monoclinic Cu2La3Sn4 in C2/m by HSE → computed bandgap energy 0.00 eV
IrB in Cmcm by HSE → computed bandgap energy 0.00 eV